Calculated properties

Crystal; Case; Method; Remark; Adsorption energy, defined as E(adsorbate/surface) − E(surface) − E(free adsorbate) [eV]
Pt(MeCp)Me3 adsorbed on hydroxylated monoclinic ZrO2(-111), with 4.5 bridging OH per nm²; molecular adsorption, coverage 0.75 nm⁻²; r²SCAN+rVV10; not checked against measurements; -0.93